Calculated properties

DFT-r2SCAN gives the cesium rubidium telluride CsRbTe₂ [Pmc2₁] ((001) plane strained biaxially by -2%) a lowest ω_opt(Γ) (< 0 if imaginary) of 26.60 cm⁻¹.
PET-OMat-S (machine-learned potential) gives the hafnium gallium antimonide HfGaSb [P4/nmm] a mean atomic volume of 21.6 A^3/atom.
PET-OMat-S (machine-learned potential) gives the Pd-Ni compound PdNi₅ [Cmmm] a B_0 of 195 GPa.
r2SCAN+rVV10 gives Pb3Sn3S2Se4 [P-3m1] (remark: doubtful: the gap is so narrow that the bands may be crossed or inverted) a calculated smallest direct gap of 0.025 eV.
DFT (LDA) gives Be₃HgS₃Se [R3m] (remark: doubtful: the gap is so narrow that the bands may be inverted) a hole effective mass m_h* harmonically averaged over directions of 0.266 m₀.
DFT-r2SCAN predicts that the vanadium molybdenum fluoride VMoF₆ [R3̄] (ε_[112̄0] = +2.25%, uniaxial) has a max. atomic spin moment m_s of 1.923 μ_B, a ΔE vs. the undeformed cell of 0.678 meV atom⁻¹ and a uniaxial stress (tension positive) of 0.743 GPa.
DFT (LDA) predicts that the Sr-Ag compound SrAg₅ [P6/mmm] ((112̄0) plane strained biaxially by +3%) (remark: doubtful) has a ΔE vs. the undeformed cell of 16.05 meV atom⁻¹.
DFT-HSE06 predicts that the Nb-Au compound NbAu₅ [Cmmm] (ε_[001] = -2.4%, uniaxial) has a density of states within about 0.2 eV of the Fermi energy of 0.619 states/eV per atom, a ΔE vs. the undeformed cell of 0.468 meV atom⁻¹ and a uniaxial stress (tension positive) of -1.150 GPa.